Calculated properties

TASK predicts that a near-interface V_C at SiO<sub>2</sub>/4H-SiC(1-100) (3.7 Å past interface 1 into 4H-SiC, position bonded to 4 silicon atoms) (remark: one site in one model; shallow levels aren't counted) has a stable charge with the Fermi level at the VBM of 4H-SiC of 2 e and a stable charge with the Fermi level at the CBM of 4H-SiC of -2 e.